Calculated properties

With RPBE, we obtain for the Fe_Mo defect in HfZrWMo3 (R3m, rhombohedral) (substituted fraction x = 1/12) (remark: doubtful) a largest spin moment on one atom of 1.257 μB.